Calculated properties

Compound & Symmetry & System & Functional & Remark & Surface formation energy [J m-2] \\
\hline
CdGe$_2$O$_5$(010) surface & P-1 & 9.9 Å film & rVV10 & doubtful: it includes the strain energy of another functional's geometry & 1.45 \\
SrIrZn2 & R-3m & (11-20) surface, 8.6 Å film & PET-OMAD-S (machine-learned potential) & - & 1.15 \\
VWTaC3 & P3m1 & (11-20) surface, 4.6 Å film & DFT-r2SCAN & - & 3.10 \\
Bi$_2$Se$_3$(100) surface & P2$_1$/m & 7.2 Å film & DFT-PBEsol & - & 0.13 \\
Sr$_2$Ag$_2$Ge(010) surface & C2/c & 11.9 Å film & HSEsol & doubtful: it includes the strain energy of another functional's geometry & 0.74 \\
RaAg$_2$SnS$_4$(010) surface & I222 & 3.6 Å film & HSE12s & doubtful: it includes the strain energy of another functional's geometry & 0.23 \\
Bi$_2$InSbTe$_6$(010) surface & Imm2 & 6.3 Å film & BEEF-vdW & doubtful: it includes the strain energy of another functional's geometry & 0.17 \\
Y2HfGa2 & P4/mbm & (100) surface, 10.9 Å film & HSE12s & doubtful: it includes the strain energy of another functional's geometry & 1.75 \\